Simulation summary

ordered Ba0.5Sr0.5WO4 (I-4)
functional: sX-LDA
enthalpy of mixing ΔH_mix from the I41/a end members BaWO4 and SrWO4: 9.811 meV/atom